BaAg2GeSSe3 (space group P1), +2% uniaxial strain along [100] by GGA-PBEsol → strain energy 1.178 meV/atom, uniaxial tensile stress (negative in compression) 0.767 GPa
VRb2CsO4 (space group I-42m), at a pressure of 2.5 GPa by r²SCAN+D3(BJ)-ATM (remark: without LO-TO splitting) → highest phonon wavenumber at q = 0 (without LO–TO splitting) 843 1/cm